## rocksalt SnSb (#225), (001) slab, thickness t = 9.3 Å
DFT (PBE) results
remark: doubtful
density of states N(E) averaged over approximately EF ± 0.2 eV: 0.659 states/eV per atom